Computed values

With RPBE, we obtain for Ta substituting for Cu at the coincidence interface of Al-terminated θ-CuAl2(001) with O-terminated α-quartz SiO2(0001) (one solute atom per 1.08 nm², matched at 3:5 surface cells, rotated by 15°, SiO2 strained by 3.5% and -0.4%) (remark: the same calculation in r2SCAN missed its lab check; an idealized interface, with no sites tried inside the SiO2; the partner has distorted; may depend strongly on the coverage; the conductor would break within itself first; the fracture surfaces are metastable; the bare oxygen-rich face may have a lower form) a Rice-Wang change in the work of separation per solute atom (negative if embrittling) (solute on the CuAl2 fracture surface) of 0.17 eV.
With hybrid DFT (HSE06), we obtain for a complex of Ca incorporated on the Hf sublattice and the O vacancy in monoclinic hafnium(IV) oxide (charge +1, spin 1/2, on the O site with 3 Hf at a mean 2.08 Å, about C1 symmetry, nucleus: Hf with 7 O at 2.04 to 2.23 Å, 2.23 Å from the atom with the most spin) (remark: this charge is never the stable one; the isotropic part lacks core polarization) an isotropic ¹⁷⁷Hf hyperfine coupling a of -17.4 MHz and an axial ¹⁷⁷Hf hyperfine coupling b (A∥ = a + 2b) of -0.59 MHz.
With DFT (r2SCAN), we obtain for an O vacancy with added 2 H near the interface of HfO2/SiO2 on Si(001) (0.1 Å deep in a-SiO2 from interface 1 (top (001) surface of Si)) (remark: one site in one model; shallow levels aren't counted) a stable charge across the gap of Si of 0.00 e.
Calculations on SiH3CH3 adsorbed on Si-terminated C54-TiSi2(111) precovered with 4.4 CH3CH(CH3)O per nm² (1.36 nm² cell) with rev-vdW-DF2 (remark: the surface itself rearranges; the layer rearranges into a lower form than its reference; an adsorbed state may be short-lived; the search may have missed a lower arrangement of the layer) yield a C-H bond length within the adsorbate of 1.10 Å, a C-Si bond length within the adsorbate of 1.88 Å and a longest Si-H bond length within the adsorbate of 1.50 Å.
Calculations on a surface Si atom (bonded to 3 N, and to F of the adsorbate; 0.2 Å below the adsorbate-free surface's top heavy atom; one of 2 alike) beside reacted F2 (split into 2 × F (on Si)) on beta-Si3N4 (0001) (clean surface) (0.67 nm⁻² coverage) with r²SCAN on r²SCAN+rVV10 geometries (remark: the surface is metastable, as it has a lower form; other products may be lower) yield a Bader charge of Si (ground state) of 3.13 e, a Bader charge of Si (with the core hole, counting its charge) of 3.16 e and a range of the initial-state Si 2p3/2 shifts over the like atoms (highest less lowest) of 0.17 eV.
With r²SCAN+rVV10, we obtain for a surface S atom (bonded to 2 H; donating 2 H bonds to S; 1.9 Å above the adsorbate-free surface's top heavy atom) beside reacted EtSH (bonded to the surface, from which H2S came loose) on zinc-blende ZnS(110) at 1 ML H2S (one per top Zn), a third of it split into SH and H (0.82 nm⁻² coverage) (remark: the surface is metastable, as it has a lower form; other products may be lower) a bond length S-H of 1.35 Å and a shortest hydrogen-bond length from H to its acceptor (donated to S) of 2.56 Å.
Calculations on the etch step (*O)Si(OH)3 + H2O(g) + H2O(g) → *OH + H2O(g) + Si(OH)4(g) (H2O breaking the last Si-O back bond, with a second H2O as the proton's relay; once the site has reacted with 1 H2O) on low-quartz SiO2 (0001) surface covered with geminal silanols at 9.7 OH groups per nm² (1.44 nm² slab model) with HSE06-D3(BJ)//r²SCAN+rVV10 with a ωB97M-V cluster correction (remark: not checked against measurements) yield a co-adsorption energy of both molecules before reaction (negative if bound) of -1.23 eV.
With harmonic transition-state theory on rev-vdW-DF2, we obtain for the reaction Ir(cod)(Cp)* → Ir(Cp)* + cod* on Ir(100) (cod: 1,5-cyclooctadiene) (remark: this method missed its lab check on barriers; only an estimate, as no saddle converged) a log10 of the forward rate constant in s⁻¹ (200 °C) of -19.3, a log10 of the forward rate constant in s⁻¹ (300 °C) of -13.7, a log10 of the forward rate constant in s⁻¹ (400 °C) of -9.8, a log10 of the backward rate constant in s⁻¹ (300 °C, per site at unit coverages) of -42.8 and a log10 of the reaction probability per collision from the gas (300 °C) of -15.8.
With rev-vdW-DF2//r²SCAN+rVV10, we obtain for the etch step *GaCl + Cl2(g) → *GaCl-Cl + Cl (on 1 P), where Cl is shared with Ga (Cl2 splitting its Cl-Cl bond; once the site has reacted with 1 Cl2) on (110) face of GaP with no preadsorbed species (1.25 nm² slab model) (remark: not checked against measurements; a barrierless path may exist; a higher saddle may lie on the way; a lower path may exist; the molecule first splits at other atoms; the saddle covers only a later part of the step; the saddle covers only part of the step) a reverse barrier of 0.12 eV.
With DFT (PBEsol), we obtain for an individual Zn adatom at the Cu(111) B-step with triangular microfacets (remark: the same calculation in r2SCAN+rVV10 missed its lab check on metal adatoms) an adsorption energy at the step's foot, from the free atom (negative if bound) of -2.045 eV.
With hybrid DFT (HSE06), we obtain for Mg on Ga's site with added H near the interface of Si3N4 on the polar faces of GaN (0.9 Å from the Si3N4/Ga-face GaN(0001) interface (interface 1), on the GaN side) (remark: one site in one model; its depth differs with its charge) a net spin moment (charge state 0) of 0.00 μB.
Calculations on α-Ga2O3 (R-3c) with Sn/(Sn+Ga) = 3.12% (1.3×10²¹ cm⁻³) (periodic neutral impurities, r2SCAN lattice of the undoped host, spin-orbit coupling neglected) with TASK on r²SCAN geometries (remark: not checked against measurements) yield a Fermi level above the conduction band edge (undoped host with as many electrons in jellium) of 1.214 eV.